Calculated properties

| crystal | space group | theory | mixing energy relative to ZnS and MgS in the F-43m structure [meV per atom] |
|---|---|---|---|
| cubic ordered Mg0.75Zn0.25S | P-43m | WC | 11.68 |
| tetragonal ordered Mg0.5Zn0.5S | P-4m2 | PBEsol | 15.32 |